Computed values

Pd5AgAu4 (space group P4/mmm)
functional: r²SCAN
remark: metallic, and in good metals electrons carry most of the heat
B/G: 3.81
vl: 3.87 km/s
transverse sound velocity: 1.71 km/s
mean sound velocity vm: 1.93 km/s
characteristic Debye temperature Θ: 227 K
amorphous limit of the lattice thermal conductivity: 0.64 W/mK

DyPdGa2 (space group Cmcm)
functional: r²SCAN
remark: metallic, and in good metals electrons carry most of the heat
B/G: 1.97
vl: 4.43 km/s
transverse sound velocity: 2.43 km/s
mean sound velocity vm: 2.71 km/s
characteristic Debye temperature Θ: 307 K
amorphous limit of the lattice thermal conductivity: 0.75 W/mK

pyrargyrite (Ag3SbS3) (space group R3c)
functional: r²SCAN
B/G: 4.36
vl: 2.65 km/s
transverse sound velocity: 1.11 km/s
mean sound velocity vm: 1.25 km/s
characteristic Debye temperature Θ: 132 K
amorphous limit of the lattice thermal conductivity: 0.34 W/mK

potassium metathioborate (space group R-3c)
functional: r²SCAN
B/G: 2.85
vl: 3.72 km/s
transverse sound velocity: 1.82 km/s
mean sound velocity vm: 2.04 km/s
characteristic Debye temperature Θ: 208 K
amorphous limit of the lattice thermal conductivity: 0.48 W/mK

CaSn(PO4)2 (space group C2/c)
functional: r²SCAN
B/G: 1.59
vl: 6.07 km/s
transverse sound velocity: 3.55 km/s
mean sound velocity vm: 3.94 km/s
characteristic Debye temperature Θ: 505 K
amorphous limit of the lattice thermal conductivity: 1.4 W/mK

Ta3Mn8Zn (space group P3m1)
functional: r²SCAN
remark: metallic, and in good metals electrons carry most of the heat
B/G: 1.11
vl: 4.65 km/s
transverse sound velocity: 2.98 km/s
mean sound velocity vm: 3.27 km/s
characteristic Debye temperature Θ: 405 K
amorphous limit of the lattice thermal conductivity: 1.0 W/mK

SrCaF4 (space group I4_1/amd)
functional: r²SCAN
B/G: 2.13
vl: 5.89 km/s
transverse sound velocity: 3.16 km/s
mean sound velocity vm: 3.53 km/s
characteristic Debye temperature Θ: 429 K
amorphous limit of the lattice thermal conductivity: 1.1 W/mK
measured: Ca0.5Sr0.5F2 (alloy, Fm-3m): Debye temperature 346 K (diffraction, X-ray Debye-Waller factor)

ZrCoRuIn (space group F-43m)
functional: r²SCAN
B/G: 1.81
vl: 5.34 km/s
transverse sound velocity: 3.01 km/s
mean sound velocity vm: 3.35 km/s
characteristic Debye temperature Θ: 394 K
amorphous limit of the lattice thermal conductivity: 0.99 W/mK

Ca2Zn2P3 (space group C2/m)
functional: r²SCAN
B/G: 1.49
vl: 5.98 km/s
transverse sound velocity: 3.56 km/s
mean sound velocity vm: 3.94 km/s
characteristic Debye temperature Θ: 434 K
amorphous limit of the lattice thermal conductivity: 1.0 W/mK

sulvanite-type copper vanadium selenide
functional: r²SCAN
B/G: 1.68
vl: 3.65 km/s
transverse sound velocity: 2.10 km/s
mean sound velocity vm: 2.34 km/s
characteristic Debye temperature Θ: 249 K
amorphous limit of the lattice thermal conductivity: 0.56 W/mK

LiNbO3 (space group P4mm)
functional: r²SCAN
B/G: 1.89
vl: 6.99 km/s
transverse sound velocity: 3.90 km/s
mean sound velocity vm: 4.34 km/s
characteristic Debye temperature Θ: 556 K
amorphous limit of the lattice thermal conductivity: 1.5 W/mK
measured: LiNbO3 (R3c): transverse speed of sound 3.57 km/s, Debye temperature 583 K (4 to 10 K, calorimetric, niobium-rich crystal, heat capacity); LiNbO3 (trigonal, R3c): longitudinal speed of sound 6.617 km/s (single crystal, 293 K, Hill average of single-crystal constants, adiabatic, resonance)

La2Te5 (space group Cmcm)
functional: r²SCAN+rVV10
remark: metallic, and in good metals electrons carry most of the heat
B/G: 1.87
vl: 3.44 km/s
transverse sound velocity: 1.92 km/s
mean sound velocity vm: 2.14 km/s
characteristic Debye temperature Θ: 200 K
amorphous limit of the lattice thermal conductivity: 0.40 W/mK